Simulation summary

With a thermal average over PBEsol's bands (fitted to HSE06's, with spin-orbit coupling), we obtain for Pb2TeI2 (P3m1, no. 156) (carriers: electrons) an electron conductivity effective mass (HSE06) of 0.165 m₀.
With r2SCAN+rVV10, we obtain for Sn2Sb2Te3Se2 (P-3m1, no. 164) a magnetic moment per atom of 0.00 μB/atom.
Calculations on PtBaBr4 (I4/mcm, no. 140) with HSE yield a calculated min. direct gap of 2.42 eV.
Calculations on LiYZn2 (Fm-3m) with GGA-PBEsol yield a volumetric mass density of 5.14 g/cc and a DOS at the Fermi level of 0.48 per eV per atom.
Calculations on ScBr2F (Immm, no. 71) with r2SCAN+rVV10 yield an E_f of -2.73 eV/atom.
Calculations on BaCaNi4P4 (P4/mmm) with GGA-PBEsol yield an E_f of -0.90 eV/atom.
With r2SCAN+rVV10, we obtain for AgGeF5 (I-4, no. 82) a volumetric mass density of 4.73 g/cc, a signed distance to the hull of all other phases (positive above) of 36 meV atom⁻¹ and an E_coh per atom of 3.90 eV/atom.
With r²SCAN, we obtain for SnPt2Y (P63/mmc, no. 194) an average volume per atom of 20.2 Å³ per atom.